At the r²SCAN level, cubic In2O3 (space group Ia-3) in which P replaces 3.12% of the In atoms (9.5×10²⁰ cm⁻³) (ordered neutral dopants, site coordinated by 6 O, undoped-host r2SCAN lattice, point symmetry 2) (remark: not checked against measurements) shows a SOC-induced change in EF − E_CBM (undoped host, rigid-band approximation, same electron concentration) of -0.002 eV. According to r²SCAN, AlSb (F-43m) with Mg on 6.25% of the Al sites (1.1×10²¹ cm⁻³) (periodic array of neutral dopants, at the undoped r2SCAN+rVV10 lattice) (remark: not checked against measurements) has a Δ(E_VBM − EF) on switching on spin-orbit coupling for the pristine host in the rigid-band approximation (RBA) at the same p-type carrier density of 0.159 eV. According to r²SCAN, InAlP2 (P-4m2) with Cd on 6.25% of the In sites (6.8×10²⁰ cm⁻³) (ordered alloy, periodic array of neutral dopants, at the undoped r2SCAN lattice) (remark: not checked against measurements) has a Δ(E_VBM − EF) on switching on spin-orbit coupling for the pristine host in the rigid-band approximation (RBA) at the same p-type carrier density of 0.025 eV. At the r²SCAN level, Si3Ge:Tl (P-4m2, 12.5% of Ge sites, [Tl] = 1.5×10²¹ cm⁻³) (ordered alloy, neutral dopants in a periodic supercell, undoped r2SCAN lattice parameters) (remark: not checked against measurements) shows a Δ(E_VBM − EF) on switching on spin-orbit coupling for the pristine host in the rigid-band approximation (RBA) at the same p-type carrier density of 0.037 eV.